First-principles data

tetragonal Pd<sub>2</sub>PtSi<sub>2</sub> [P4/mbm]
functional: r2SCAN+rVV10
remark: doubtful: it includes the strain energy of another functional's geometry
E<sub>form</sub>: -0.5 eV/atom

NbPdGe [P-62m]
functional: HSE06 hybrid DFT
E<sub>form</sub>: -0.6 eV/atom

tetragonal Pt<sub>2</sub>Mn<sub>3</sub> [P4/mmm]
functional: PBEsol+SOC
remark: not the ground state; doubtful
near-Fermi-level density of states (DOS, window half-width ≈ 0.2 eV): 0.814 states/eV per atom
maximum local spin moment: 3.627 μ_B
largest magnitude of the atomic orbital moment μ<sub>L</sub>: 0.038 μ_B

cubic In<sub>4</sub>Sb<sub>3</sub>N [P-43m]
functional: HISS
remark: doubtful: it includes the strain energy of another functional's geometry
alloy formation enthalpy from the F-43m parent compounds InSb and InN: 259.2 meV per atom

monoclinic PtSn<sub>2</sub>S<sub>6</sub> [C2/m]
functional: HSE06 hybrid DFT
calculated E<sub>g</sub> (direct): 2.114 eV

CsNbCl6 [R-3m]
functional: PET-MAD-S 1.6 (machine-learned potential)
remark: without LO-TO splitting
highest Γ-point phonon frequency: 363 cm⁻¹

ZrNb3Al2C2 [P3m1]
functional: PET-OMAD-S (machine-learned potential)
Hill shear modulus: 100.8 GPa
Young's modulus E in the Hill approximation: 246.6 GPa
C<sub>11</sub>: 266.4 GPa
C<sub>12</sub>: 76.31 GPa
C<sub>13</sub>: 95.50 GPa
C<sub>33</sub>: 271.4 GPa

monoclinic Zn<sub>2</sub>CdRbCsO<sub>4</sub> [Cm]
functional: TPSS
remark: doubtful
orientationally averaged effective hole mass (harmonic average): 1.739 m_e

tetragonal RhMnCaP<sub>2</sub> [I-4m2], +1% uniaxial strain along [100]
functional: r2SCAN meta-GGA
volume per atom: 15 Å^3/atom

tetragonal AgCd<sub>2</sub>BaSi [I4mm]
functional: HSE06 hybrid DFT
calculated energy band gap: 0.0 eV

Pt5S3Se5Te2 [P3m1], -3% biaxial strain in the (0001) plane
functional: r2SCAN+D3(BJ)
remark: without LO-TO splitting
highest Γ-point phonon frequency: 324 cm⁻¹

rhombohedral BiCu<sub>2</sub>CsCl<sub>6</sub> [R-3]
functional: MACE-MPA-0+D3(BJ) (machine-learned potential)
volume per atom: 33 Å^3/atom

rhombohedral ordered Cd<sub>0.5</sub>Zn<sub>0.5</sub>S [R3m], +3% shear strain between [0001] and [11-20]
functional: DFT (PBEsol)
calculated energy band gap: 1.2 eV

AgGaP2Se6 [C2]
functional: r2SCAN+D3(BJ)
electron effective mass m*: 0.23 m_e

ZnSiN2 [R-3m], +1% uniaxial strain along [11-20]
functional: DSH
calculated energy band gap: 3.9 eV

orthorhombic CuNi<sub>3</sub>Ti<sub>4</sub> [Pmmm]
functional: r2SCAN meta-GGA
volume per atom: 14 Å^3/atom